Simulation summary

Compound & Symmetry & System & Functional & Shortest Ru–O separation, defect charge +3 [Å] & Displacement of Ru from the lattice site in charge state +3 [Å] & Shortest Ru–O separation, defect charge +2 [Å] & Displacement of Ru from the lattice site in charge state +2 [Å] & Shortest Ru–O separation, defect charge +1 [Å] & Displacement of Ru from the lattice site in charge state +1 [Å] \\
\hline
ordered Mg₀.₅Zn₀.₅O & Pmc2₁ & substitutional Ru impurity at the Zn site, ordered alloy & DD-RSH-CAM & 1.75 & 0.30 & 1.85 & 0.31 & 2.00 & 0.30 \\